Calculated properties

RPBE gives the F impurity in the coherent twin boundary (Σ3 [1-10](111) symmetric tilt) of FCC Cu (boundary loaded with 1.51 solute atoms per nm²) (remark: the same calculation in r2SCAN missed its lab check; the solute's site lies off the boundary plane) a segregation energy at the most favorable segregation site, referenced to the lowest-energy bulk Cu site (negative means segregation is favorable) of 0.00 eV.